Calculated properties

Crystal	Symmetry	System	Theory	Remark	Result
γ-GaSe	-	+2% equibiaxial strain in (0001)	SevenNet-0+D3(BJ) (machine-learned potential)	-	strain energy E_s 6.006 meV per atom; avg. in-plane stress (+ = tension) 1.864 GPa
Fe2PtCo	Pmmm	-	MACE-MPA-0 (machine-learned potential)	-	G_VRH 69.37 GPa; modulus of elasticity (Hill average) 185.6 GPa
ordered In0.5Ga0.5P	P3m1	strained +5.4% in shear between [1-100] and [11-20]	GFN1-xTB (tight binding)	-	lowest optical phonon frequency at Γ (imaginary shown as negative) 52.97 cm⁻¹
In3Li5O4	C2/m	-	DFT (PBEsol)	-	near-Fermi-level density of states (DOS, window half-width ≈ 0.4 eV) 0.161 states/eV per atom
GaAl6N7	R3m	at 10 GPa	DFT (r2SCAN)	-	hole effective mass (harmonic mean over directions) 0.737 m₀
GeSe	-	atomically thin sheet	HSEsol	-	calculated bandgap 1.07 eV
Sr2TiRuO6	I4/m	uniaxial strain ε = +3% along [001]	DFT (PBEsol)	-	mean transverse normal strain -0.853 %
Co4VZrSi4	C2/m	using the Co4HfZrSi4 cell parameters	optB86b-vdW	-	near-Fermi-level density of states (DOS, window half-width ≈ 0.2 eV) 0.654 states/eV per atom; degree of spin polarisation around E_F 12.86 %; maximum spin magnetic moment on a single atom 0.906 Bohr magnetons
CuI2	P4_2/nmc	-	DFT (LDA)	-	elastic constant C33 23.91 GPa; elastic constant C44 9.11 GPa; Poisson's ratio from the Hill-averaged bulk and shear moduli 0.360
zinc-blende Si0.5Ge0.5	-	-	GFN1-xTB (tight binding)	-	G_VRH 38.81 GPa; modulus of elasticity (Hill average) 99.55 GPa; ΔE relative to Cm 15.74 meV per atom
ordered Ta0.5Nb0.5N	P-6m2	-	DFT (r2SCAN)	-	volume 10.8 Å³ per atom
Al3As2Sb	Imm2	-	DFT (r2SCAN)	doubtful: it includes the strain energy of another functional's geometry	E_form -0.48 eV per atom